Computed values

Within optB88-vdW, Nb2Pt (space group P4/nmm) is found to have a N(E) within ~0.4 eV of E_F of 0.823 states/eV per atom.

trigonal Hf₃ZrSe₅Te₃ (space group No. 156) was studied in HISS+SOC, where its N(E) within ~0.4 eV of E_F equals 0.148 states/eV per atom.

Within PBEsol, Cd6S5Se (space group P-3m1) is found to have a N(E) within ~0.4 eV of E_F of 0.146 states/eV per atom, a Hill-averaged shear modulus G_H of 36.33 GPa, a VRH-averaged elastic modulus E of 94.94 GPa, an elastic modulus C11 of 127.9 GPa, an elastic modulus C12 of 57.37 GPa and an elastic modulus C13 of 60.09 GPa.

monoclinic Ta₄Ni₇Ir (space group No. 12) was studied in HSE06, where its N(E) within ~0.4 eV of E_F equals 0.659 states/eV per atom and its mixing energy relative to TaIr₂ and TaNi₂ in the Cmmm structure equals -18.88 meV/atom.

orthorhombic CrReFeAl (space group No. 47) was studied in HSE06, where its N(E) within ~0.4 eV of E_F equals 0.369 states/eV per atom.

Within vdW-DF3-opt2, orthorhombic HfNiGe (space group No. 62) (using the TiNiGe cell parameters) is found to have a N(E) within ~0.4 eV of E_F of 0.355 states/eV per atom.

Within HSE06+D3(BJ), monoclinic TaPt₂SeS₄Te (space group No. 8) is found to have a N(E) within ~0.4 eV of E_F of 0.163 states/eV per atom and a mixing energy relative to TaPt₂Se₅Te and TaPt₂S₅Te in the Cm structure of -21.63 meV/atom.

trigonal VTa₄HfC₆ (space group No. 164) was studied in PBEsol, where its N(E) within ~0.4 eV of E_F equals 0.346 states/eV per atom, its Hill-averaged shear modulus G_H equals 223.2 GPa, its VRH-averaged elastic modulus E equals 543.4 GPa, its elastic modulus C11 equals 604.9 GPa, its elastic modulus C12 equals 163.8 GPa and its elastic modulus C13 equals 196.1 GPa.

PtNiRu2 (space group P4/mmm) was studied in r2SCAN, where its N(E) within ~0.4 eV of E_F equals 1.471 states/eV per atom and its frequency of the highest optical mode at Γ in the computed cell equals 246.7 cm⁻¹.

Heusler TiRu₂Al (space group No. 225) was studied in MS2, where its N(E) within ~0.4 eV of E_F equals 0.801 states/eV per atom.

Within r2SCAN, trigonal Tl₃In₅S₄ (space group No. 156) is found to have a N(E) within ~0.4 eV of E_F of 0.188 states/eV per atom, a frequency of the highest optical mode at Γ in the computed cell of 212.6 cm⁻¹ and a mixing energy relative to In₂S and Tl₂S in the P3̄m1 structure of -8.213 meV/atom.

Within PBEsol, tetragonal NbWRu₆Si₄ (space group No. 139) (-1% [001] uniaxial strain) is found to have a N(E) within ~0.4 eV of E_F of 0.481 states/eV per atom, a total energy per atom referenced to zero strain of 1.229 meV/atom and an axial stress under uniaxial loading (tensile positive) of -3.433 GPa.

MoPt5 (space group P2/m) was studied in PBEsol, where its N(E) within ~0.4 eV of E_F equals 1.046 states/eV per atom and its frequency of the highest optical mode at Γ in the computed cell equals 199.3 cm⁻¹.

IrPdO4 (space group Cmmm) was studied in PBEsol+SOC, where its N(E) within ~0.4 eV of E_F equals 0.609 states/eV per atom, its maximum site-projected spin moment equals 0.178 Bohr magnetons and its highest atom-resolved orbital moment m_L in absolute value equals 0.045 Bohr magnetons.

Within HSE06+D3(BJ), Zr2Pt2Se7Te (space group P3m1) (+0.5% uniaxial strain along [1-100]) is found to have a N(E) within ~0.4 eV of E_F of 0.154 states/eV per atom, a total energy per atom referenced to zero strain of 0.211 meV/atom and an axial stress under uniaxial loading (tensile positive) of 0.610 GPa.

Within vdW-DF3-opt2, B2 CoGa is found to have a N(E) within ~0.4 eV of E_F of 0.624 states/eV per atom.